Simulation summary

r2SCAN ΔSCF on r2SCAN+rVV10 geometries predicts that a Ta atom (in Cl3H2NTa; bonded to N and 3 Cl, and to N of the surface) of the adsorbed product of the step N-TaCl4* + NH3 → N-TaCl3(NH2)* + HCl (earlier: TaCl5 binds at N-H and loses Cl as HCl) on β-Si$_3$N$_4$(0001) surface with 6.0 NH$_2$ and 6.0 NH groups per nm² (surface coverage 0.67 nm⁻²) (remark: its lab check passed, but had no case like this; its calibration, in a metal, may not carry over; the product may have lower forms; less sure for a transition metal in a compound) has a Ta 4f7/2 binding energy (referenced to the vacuum level of the adsorbate-free surface, calibrated to one measured line) of 29.18 eV.

RPBE ΔSCF on r2SCAN+rVV10 geometries gives a surface Ta atom (bonded to 5 N, and to O of the adsorbate; 0.6 Å below the adsorbate-free surface's top heavy atom) beside reacted CO (turned into CNO (with N from the slab, on Ta)) on TaN(100) (cubic, clean, distorted) (surface coverage 0.65 nm⁻²) (remark: its lab check passed, but had no case like this; the thin slab distorts; the surface is metastable, as it has a lower form; includes a rearrangement of the slab; the slab is probably too thin, so it may be 0.4 eV off; its calibration, in a metal, may not carry over; other products may be lower) a Ta 4f7/2 binding energy (referenced to the Fermi level, calibrated to one measured line) of 23.83 eV.

PBEsol ΔSCF on r2SCAN+rVV10 geometries gives a Ta atom (bonded to 5 F, and to Ru of the surface) of intact adsorbed TaF5 on Ru(0001) (clean surface) (surface coverage 0.99 nm⁻²) (remark: its lab check passed, but had no case like this; its calibration, in a metal, may not carry over; less sure for a transition metal in a compound) a Ta 4f7/2 binding energy (referenced to the Fermi level, calibrated to one measured line) of 25.37 eV.

PBEsol ΔSCF on r2SCAN+rVV10 geometries predicts that a Ta atom (in Cl3H3HfO4Ta; bonded to 4 O, and to O of the surface) of the adsorbed product of the step Ta-O-H* + HfCl4 → Ta-O-HfCl3* + HCl (earlier: TaCl5 binds at O-H and loses Cl as HCl, then H2O replaces the grafted group's Cl with OH, releasing HCl (four times)) on SiO$_2$(101) (α-cristobalite, single SiOH: 4.9 nm⁻²) (surface coverage 0.61 nm⁻²) (remark: its lab check passed, but had no case like this; its calibration, in a metal, may not carry over; the product may have lower forms; less sure for a transition metal in a compound) has a Ta 4f7/2 binding energy (referenced to the vacuum level of the adsorbate-free surface, calibrated to one measured line) of 32.06 eV.

HSE06 ΔSCF on r2SCAN+rVV10 geometries predicts that a Ta atom (bonded to 5 N, and to O of the surface) of intact adsorbed Ta(NMe2)5 on hydroxyl-covered monoclinic HfO$_2$($\bar{1}$11) with OH densities of 2.3 nm⁻² (terminal) and 2.3 nm⁻² (bridging) (surface coverage 0.76 nm⁻²) (remark: its lab check passed, but had no case like this; its calibration, in a metal, may not carry over; at best metastable, as a reacted form is lower; less sure for a transition metal in a compound) has a Ta 4f7/2 binding energy (referenced to the vacuum level of the adsorbate-free surface, calibrated to one measured line) of 29.14 eV.

PBEsol ΔSCF on r2SCAN+rVV10 geometries predicts that a Ta atom (bonded to 5 Cl, and to 2 Cu of the surface) of intact adsorbed TaCl5 on Cu(111) (clean surface) (surface coverage 1.14 nm⁻²) (remark: its lab check passed, but had no case like this; its calibration, in a metal, may not carry over; less sure for a transition metal in a compound) has a Ta 4f7/2 binding energy (referenced to the Fermi level, calibrated to one measured line) of 24.36 eV.

RPBE ΔSCF on r2SCAN+rVV10 geometries predicts that a Ta atom (bonded to 5 Cl, and to Co and 3 Si of the surface) of intact adsorbed TaCl5 on CoSi$_2$(111) without adsorbates, its outer trilayer consisting of one Co plane between two Si planes (surface coverage 0.91 nm⁻²) (remark: its lab check passed, but had no case like this; its calibration, in a metal, may not carry over; at best metastable, as a reacted form is lower; less sure for a transition metal in a compound) has a Ta 4f7/2 binding energy (referenced to the Fermi level, calibrated to one measured line) of 24.49 eV.

RPBE ΔSCF on r2SCAN+rVV10 geometries gives a Ta atom (bonded to 5 N, and to 4 Mo of the surface) of intact adsorbed Ta(NMe2)5 on Mo(110) (clean surface) (surface coverage 0.89 nm⁻²) (remark: its lab check passed, but had no case like this; partly dissociated, with a bond stretched by over 18%; its calibration, in a metal, may not carry over; at best metastable, as a reacted form is lower; less sure for a transition metal in a compound) a Ta 4f7/2 binding energy (referenced to the Fermi level, calibrated to one measured line) of 23.63 eV.

HSE06 ΔSCF on r2SCAN+rVV10 geometries predicts that a Ta atom (bonded to 5 Cl, and to O of the surface) of intact adsorbed TaCl5 on amorphous InGaZnO4 with 6.9 OH per nm² (coverage 0.86 per nm²) (remark: its lab check passed, but had no case like this; one small patch, and a learned potential made the glass; the surface is metastable, as it has a lower form; its calibration, in a metal, may not carry over; at best metastable, as a reacted form is lower; a bond of the surface opens; less sure, as electrons probably drifted into a level that the hole pulls down; less sure for a transition metal in a compound) has a Ta 4f7/2 binding energy (referenced to the vacuum level of the adsorbate-free surface, calibrated to one measured line) of 31.44 eV.

PBEsol ΔSCF on r2SCAN+rVV10 geometries gives a Ta atom (bonded to 5 N, and to 2 Ir of the surface) of intact adsorbed Ta(NMe2)5 on Ir(111) (clean surface) (surface coverage 0.98 nm⁻²) (remark: its lab check passed, but had no case like this; partly dissociated, with a bond stretched by over 18%; its calibration, in a metal, may not carry over; less sure for a transition metal in a compound) a Ta 4f7/2 binding energy (referenced to the Fermi level, calibrated to one measured line) of 24.04 eV.

PBEsol ΔSCF on r2SCAN+rVV10 geometries predicts that a Ta atom (bonded to 5 Cl, and to Al of the surface) of intact adsorbed TaCl5 on clean RuAl(110) surface (surface coverage 1.00 nm⁻²) (remark: its lab check passed, but had no case like this; its calibration, in a metal, may not carry over; at best metastable, as a reacted form is lower; less sure for a transition metal in a compound) has a Ta 4f7/2 binding energy (referenced to the Fermi level, calibrated to one measured line) of 24.17 eV.

RPBE ΔSCF on r2SCAN+rVV10 geometries gives a Ta atom (bonded to 5 N, and to N of the surface) of intact adsorbed Ta(NMe2)5 on clean TiN(100) surface (surface coverage 0.86 nm⁻²) (remark: its lab check passed, but had no case like this; its calibration, in a metal, may not carry over; less sure for a transition metal in a compound) a Ta 4f7/2 binding energy (referenced to the Fermi level, calibrated to one measured line) of 24.21 eV.